Computed values

According to r2SCAN, a neutral aluminum antisite on the yttrium site in LaYZnAl intermetallic (space group F-43m, no. 216) (32-atom cell) has a N(E) within ~0.4 eV of EF of 0.662 states/eV per atom.

At the r2SCAN+rVV10 level, the neutral vanadium vacancy in TiV2 intermetallic (space group Fd-3m, no. 227) (24-atom cell) shows a N(E) within ~0.4 eV of EF of 1.510 states/eV per atom.

At the r2SCAN level, the calcium iridium cobalt silicide CaIrCoSi2 (space group I-4m2, no. 119) shows a N(E) within ~0.4 eV of EF of 0.349 states/eV per atom.

According to HSE06, La2PAs (space group P4/mmm) has a N(E) within ~0.4 eV of EF of 0.061 states/eV per atom.